{"formula": "AlCuO2", "sg": "I-4m2", "xc": "PBE", "ΔE_f [eV atom⁻¹]": -1.92}
{"formula": "BaSb2O4", "sg": "P-1", "xc": "r²SCAN+rVV10", "ΔE_f [eV atom⁻¹]": -1.97}
{"formula": "AgMnF5", "sg": "C2/c", "xc": "r2SCAN", "ΔE_f [eV atom⁻¹]": -2.26}
{"formula": "SnHgLi2", "sg": "F-43m", "xc": "r2SCAN", "ΔE_f [eV atom⁻¹]": -0.35}
{"formula": "NaSi2B12O5", "sg": "C2/m", "xc": "r²SCAN+rVV10", "ΔE_f [eV atom⁻¹]": -1.27}
{"formula": "KBeP", "sg": "P63/mmc", "xc": "r2SCAN", "ΔE_f [eV atom⁻¹]": -0.56}
{"formula": "Cs3SbS3", "sg": "P213", "xc": "r²SCAN+rVV10", "ΔE_f [eV atom⁻¹]": -1.19}
{"formula": "CsAs4O6F", "sg": "P1", "xc": "rev-vdW-DF2", "ΔE_f [eV atom⁻¹]": -1.49}
{"formula": "PbGeF6", "sg": "R-3", "xc": "HSE06", "ΔE_f [eV atom⁻¹]": -2.56}
{"formula": "Si4B2O11", "sg": "P-4m2", "xc": "PBE", "ΔE_f [eV atom⁻¹]": -2.63}
{"formula": "Li2SiTeO6", "sg": "P-31c", "xc": "r²SCAN+rVV10", "ΔE_f [eV atom⁻¹]": -2.06}
{"formula": "FeRuSi2", "sg": "Fm-3m", "xc": "r2SCAN", "ΔE_f [eV atom⁻¹]": -0.39}
{"formula": "As2TeSe2", "sg": "C2/m", "xc": "rev-vdW-DF2", "ΔE_f [eV atom⁻¹]": -0.09}
{"formula": "In2CaP2", "sg": "P63/mmc", "xc": "PBE", "ΔE_f [eV atom⁻¹]": -0.62}
{"formula": "CeNBr3", "sg": "F222", "xc": "r2SCAN", "ΔE_f [eV atom⁻¹]": -1.73}
{"formula": "Au2IBr", "sg": "R3", "xc": "optB86b-vdW", "ΔE_f [eV atom⁻¹]": 0.06}
{"formula": "CoZnSr3O6", "sg": "R-3c", "xc": "r2SCAN", "ΔE_f [eV atom⁻¹]": -2.33}
{"formula": "GaTeI", "sg": "Pnnm", "xc": "r2SCAN", "ΔE_f [eV atom⁻¹]": -0.51}
{"formula": "SnCa5Sb2", "sg": "Pnma", "case": "spin-unpolarized", "xc": "r²SCAN+rVV10", "ΔE_f [eV atom⁻¹]": -1.03}
{"formula": "A15 PtNb3", "sg": "Pm-3n", "xc": "PBE", "ΔE_f [eV atom⁻¹]": -0.41}
{"formula": "MgB2Se4", "sg": "I-4", "xc": "r²SCAN+rVV10", "ΔE_f [eV atom⁻¹]": -0.51}
{"formula": "Co3Fe5", "sg": "P4/mbm", "xc": "r2SCAN", "ΔE_f [eV atom⁻¹]": -0.18}
{"formula": "CdYLiAs2", "sg": "P3m1", "xc": "HSE06", "ΔE_f [eV atom⁻¹]": -1.00}
{"formula": "TaRhBa2Se6", "sg": "P-3m1", "xc": "r²SCAN+rVV10", "ΔE_f [eV atom⁻¹]": -1.41}
{"formula": "ZrPdS2", "sg": "P3m1", "xc": "r2SCAN", "ΔE_f [eV atom⁻¹]": -1.27}
{"formula": "Rh2Sb3P3", "sg": "R-3", "xc": "r2SCAN", "ΔE_f [eV atom⁻¹]": -0.43}
{"formula": "Au3BiI6", "sg": "P-31m", "xc": "r²SCAN+rVV10", "ΔE_f [eV atom⁻¹]": -0.19}
{"formula": "VW8", "sg": "I4/mmm", "xc": "r2SCAN", "ΔE_f [eV atom⁻¹]": -0.05}
{"formula": "BaAgSn", "sg": "P-6m2", "xc": "r2SCAN", "ΔE_f [eV atom⁻¹]": -0.54}
{"formula": "VCrK2Cl6", "sg": "I4/m", "xc": "r²SCAN+U", "ΔE_f [eV atom⁻¹]": -1.78}
{"formula": "BiNa", "sg": "I41/amd", "xc": "r2SCAN", "ΔE_f [eV atom⁻¹]": -0.29, "measured": "BiNa (P4/mmm): formation enthalpy = -15.6 kcal/mol (298 K)"}
{"formula": "AlGd2Ge2", "sg": "Immm", "xc": "r2SCAN", "ΔE_f [eV atom⁻¹]": -0.78}